Task: estimate the HSE06+D3 result for C7H7NO2Se4 [P21/c].
Answer: calculated Eg^dir 2.355 eV and hole effective mass (harmonic mean over directions) 2.619 m₀

Q: What does HSE give for Ag4Cd2SnGeS8 [Pm] (at 1.5 GPa)?
A: The calculated Eg^dir is 1.655 eV.

Task: estimate the HSE result for Ge2SeTe [Pmn21] ((010) biaxial strain, ε = -1.2%).
Answer: calculated Eg^dir 0.960 eV

Q: What does SCAN+rVV10 give for SiN2 [Pa-3] ((001) biaxial strain, ε = -1.2%)?
A: The calculated Eg^dir is 6.332 eV.

In the lab, unstrained CdO (Fm-3m) shows a smallest direct gap of 2.3 eV (approximate).
Task: estimate the HSE result for cadmium monoxide [Fm-3m] (ε_[001] = -3%, uniaxial) (remark: doubtful).
Answer: calculated Eg^dir 2.184 eV

Task: estimate the rev-vdW-DF2 result for C10H8I2N2Pt [C2/c] (under an applied pressure of 6 GPa).
Answer: calculated Eg^dir 1.263 eV

Task: estimate the HISS+SOC result for HfSnS4 [P-3m1].
Answer: calculated Eg^dir 2.872 eV

Q: What does HSE12s give for BeZn3SeTe3 [Amm2]?
A: The calculated Eg^dir is 2.278 eV.

Task: estimate the HSE06+D3(BJ) result for LuInS3 [Cmc21].
Answer: calculated Eg^dir 2.947 eV and median energy of optical excitations 6.892 eV

Task: estimate the HSE result for Mg2C [Fm-3m] (-2% uniaxial strain along [111]).
Answer: calculated Eg^dir 2.358 eV, E_strain 2.741 meV atom⁻¹ and σ_uniaxial (tensile > 0) -3.418 GPa

In the lab, unstrained SiC (cubic, F-43m) shows a smallest direct gap of 6.0 eV (300 K).
Task: estimate the r²SCAN result for 51R-carborundum [R3m] (ε_[0001] = +1.2%, uniaxial).
Answer: calculated Eg^dir 3.519 eV

Q: What does r2SCAN+D4 give for C8H18As2O4 [C2/m]?
A: The calculated Eg^dir is 4.774 eV.

As measured, unstrained LaLuO3 (perovskite, Pnma) has an optical gap of 5.6 eV.
Task: estimate the PBEsol+SOC result for lanthanum lutetium oxide [P3m1] (ε_[11-20] = +1.5%, uniaxial).
Answer: calculated Eg^dir 4.238 eV

Task: estimate the WC result for an ultrathin sheet of AsTeCl.
Answer: calculated Eg^dir 2.032 eV

Q: What does rVV10 give for C36H30O6 [P-1] (remark: doubtful: the cell isn't fully relaxed)?
A: The calculated Eg^dir is 1.169 eV.

Task: estimate the r²SCAN result for magnesium carbodiimide [R-3m] (ε_[0001] = -2%, uniaxial).
Answer: calculated Eg^dir 5.091 eV